| crystal | functional | remark | result |
|---|---|---|---|
| cyclo[C(CH2CH3)(O)CHCHCHCH]* on Ir(211) | rev-vdW-DF2 | - | q_Bader(ads) -0.48 e; change in work function due to adsorption of one adsorbate per 1.09 nm² -0.80 eV; highest adsorbate normal-mode frequency (harmonic approximation) 3098 1/cm |
| the reaction MoO2Br2(g) + 5 SiH3CH3(g) → MoSi2(s) + SiBr2(g) + 2 SiO(g) + 15/2 H2(g) + 5 CH3(g) | rev-vdW-DF2 | this method missed its lab check, putting depositions too far uphill | ΔE_rxn (electronic) 12.29 eV; reaction Gibbs energy at 200 °C with all gaseous species at partial pressures of 1 bar 5.62 eV; reaction Gibbs energy at 300 °C with all gaseous species at partial pressures of 1 bar 4.41 eV; reaction Gibbs energy at 400 °C with all gaseous species at partial pressures of 1 bar 3.20 eV |